Formula & System & Method & Remark & Result \\
\hline
α-cristobalite SiO2(101) with 4.9 single silanols per nm² & band of the Si-O stretch of OH bonded to Si (mixed with the bend of OH bonded to Si; the lower in wavenumber of 2 such; one mode per cell) at the reacting site after the step O-HfCl2(OH)* + H2O → O-HfCl(OH)2* + HCl (earlier: HfCl4 binds at O-H and loses Cl as HCl, then H2O replaces the grafted group's Cl with OH, releasing HCl), 1.6 nm² cell & rev-vdW-DF2 & not checked against measurements; the product may have lower forms & IR intensity per cell from the dynamic dipole normal to the surface 50 km/mol \\
otherwise hydrogen-covered silicon (110) face & band of the umbrella of SiH3 bonded to Ge (mixed with the umbrella of SiH3 bonded to Si; one mode per cell) at the reacting site after the step Si2H6(g) → SiH3* + SiH3* (at two bonded surface atoms (bare Si and bare Ge)), 1.3 nm² cell & PBEsol & not checked against measurements; the product may have lower forms; rough, from few k-points & infrared band strength per cell, summed over the two in-plane axes 330 km/mol \\